Calculated properties

Formula & Case & Functional & Remark & E_seg,min (from a bulk Mo substitutional site, negative if bound) [eV] \\
\hline
Pt segregated at the Σ9 (114)[1-10] symmetric tilt grain boundary in bcc Mo & one impurity atom per 0.84 nm² & r²SCAN & this method missed its lab check & -1.40 \\
tin at the coincidence-lattice interface of molybdenum (110) with the (0001) face of β-phase Si3N4 & solute coverage 1 atom per 1.05 nm², 15:2 coincidence cell, 19.5° rotation, Si3N4 strained 3.6% and 1.5% & RPBE & not checked against measurements; an idealized interface, with no sites tried inside the Si3N4 & -1.11 \\